First-principles data

Calculations on Mo2WB6 (space group R-3m) with HSE06 (remark: doubtful: the cell and its end members may not have kept one structure) yield a mixing enthalpy with respect to P6/mmm MoB2 and P6/mmm WB2 of -22.83 meV/atom.